Calculated properties

When orthorhombic CuSe2(010) covered by bct In(110) is calculated with r2SCAN+rVV10, the separation work is 1.40 J/m^2, the minimum distance across the interface d_min is 2.61 angstrom and the work function difference (In minus CuSe2) is -1.11 eV.
When rhombohedral NiS(11-20) covered by cubic LaRu2(100) is calculated with r2SCAN+rVV10, the separation work is 3.26 J/m^2, the minimum distance across the interface d_min is 2.24 angstrom and the work function difference (LaRu2 minus NiS) is -3.07 eV.
When cubic Si(100) covered by t-ZrO2(001), coincidence cell 2 is calculated with r2SCAN+rVV10, the separation work is 1.34 J/m^2, the minimum distance across the interface d_min is 1.71 angstrom and the interfacial dipole is -0.510 eV.
When NaCl-type GdSb(100) covered by tetragonal MoO2(001) is calculated with r2SCAN+rVV10, the separation work is 1.18 J/m^2, the minimum distance across the interface d_min is 2.26 angstrom and the work function difference (MoO2 minus GdSb) is 0.424 eV.
We ran r2SCAN+rVV10 on P63/mmc WS2(0001) on R-3m NaInSe2(11-20) and found that its separation work is 0.288 J/m^2, its minimum distance across the interface d_min is 3.11 angstrom and its interfacial dipole is 0.0158 eV.
When trigonal La2O2S(0001) covered by pyrochlore Bi2Ir2O7(111) is calculated with r2SCAN+rVV10 (remark: this method failed a lab check: work of separation), the separation work is 1.05 J/m^2.
When tetragonal RbAlF4(100) covered by monoclinic HfS3(001) is calculated with r2SCAN+rVV10, the separation work is 0.228 J/m^2, the minimum distance across the interface d_min is 3.01 angstrom and the interfacial dipole is 0.0336 eV.
We ran r2SCAN+rVV10 on B1 MgO(100) covered by orthorhombic Ag3Sn(001) (remark: this method failed a lab check: work of separation) and found that its separation work is 0.584 J/m^2.
When hexagonal BaAgP(10-10) covered by cubic TiN(100) is calculated with r2SCAN+rVV10 (remark: this method failed a lab check: work of separation), the separation work is 0.596 J/m^2.
When cubic NaCl(100) covered by tetragonal ZnSnP2(100) is calculated with r2SCAN+rVV10, the separation work is 0.212 J/m^2, the minimum distance across the interface d_min is 2.91 angstrom and the interfacial dipole is 0.0999 eV.
We ran r2SCAN+rVV10 on trigonal Ge2Sb2Te5(0001) covered by trigonal Tm2O2S(0001) and found that its separation work is 0.321 J/m^2, its minimum distance across the interface d_min is 3.26 angstrom and its interfacial dipole is 0.0534 eV.
When P63/mmc Sr(10-11) on F-43m TiPtGe(100) is calculated with r2SCAN+rVV10 (remark: this method failed a lab check: work of separation), the separation work is 2.11 J/m^2.
We ran r2SCAN+rVV10 on full-Heusler Co2FeAl(110) covered by orthorhombic Ru5Si3(110) and found that its separation work is 4.89 J/m^2, its minimum distance across the interface d_min is 2.30 angstrom and its work function difference (Ru5Si3 minus Co2FeAl) is -0.0336 eV.
We ran r2SCAN+rVV10 on fcc Cu(110) covered by orthorhombic Nb5B6(010), coincidence cell 2 and found that its separation work is 3.85 J/m^2, its minimum distance across the interface d_min is 2.12 angstrom and its work function difference (Nb5B6 minus Cu) is -0.693 eV.
When orthorhombic MoP2(111) covered by α-Tl(0001), coincidence cell 4 is calculated with r2SCAN+rVV10, the separation work is 1.28 J/m^2, the minimum distance across the interface d_min is 2.74 angstrom and the work function difference (Tl minus MoP2) is -1.17 eV.
We ran r2SCAN+rVV10 on α-Ga(001) covered by hexagonal Tb(10-11), coincidence cell 3 and found that its separation work is 2.73 J/m^2, its minimum distance across the interface d_min is 2.81 angstrom and its work function difference (Tb minus Ga) is -1.06 eV.
When rhombohedral SrCN2(01-12) covered by tetragonal ZrS(001), coincidence cell 2 is calculated with r2SCAN+rVV10 (remark: this method failed a lab check: work of separation), the separation work is 0.556 J/m^2.
When Al-terminated V2AlC(0001) with a CuAu(101) overlayer is calculated with r2SCAN+rVV10, the ideal work of separation (W_sep) is 3.26 J/m^2, the adhesion work (no more than twice the surface energy of the metal) is 2.81 J/m^2, the Young–Dupré contact angle is 0 ° and the interface spacing is 2.04 angstrom.
We ran r2SCAN+rVV10 on cubic SrTiO3(110) covered by delafossite PtCoO2(01-12) (remark: this method failed a lab check: work of separation) and found that its separation work is 0.898 J/m^2.
When Fm-3m PbTe(110) on I-42d ZnGeP2(110) is calculated with r2SCAN+rVV10, the separation work is 0.558 J/m^2, the minimum distance across the interface d_min is 2.60 angstrom and the interfacial dipole is -0.778 eV.
We ran r2SCAN+rVV10 on Fm-3m Ag(111) on C2/c ZnSiO3(100) (remark: this method failed a lab check: work of separation) and found that its separation work is 1.03 J/m^2.
We ran r2SCAN+rVV10 on P42/mnm MoO2(101) on R-3 CaPdF6(01-12) (remark: this method failed a lab check: work of separation) and found that its separation work is 2.68 J/m^2.
When CuAu-type NbIr(110) covered by cubic HfN(100) is calculated with r2SCAN+rVV10, the separation work is 3.45 J/m^2, the minimum distance across the interface d_min is 2.49 angstrom and the work function difference (HfN minus NbIr) is -2.07 eV.
When B3 BeTe(110) covered by cubic ZrO2(110) is calculated with r2SCAN+rVV10, the separation work is 0.791 J/m^2, the minimum distance across the interface d_min is 1.48 angstrom and the interfacial dipole is -0.882 eV.